With r²SCAN+rVV10, we obtain for SiMeCl3 adsorbed on fluorinated monoclinic HfO2(-111), with 18.3 F per nm² (adsorbed as the whole molecule, 0.76 per square nanometre) (remark: the surface is metastable, as it has a lower form) a shortest nonbonded distance from Cl of the adsorbed species to Hf of the substrate surface of 3.66 angstrom, a largest Si-Cl bond length change upon adsorption of 0.026 angstrom, a largest Si-C bond length change upon adsorption of -0.005 angstrom and a largest C-H bond length change upon adsorption of 0.001 angstrom.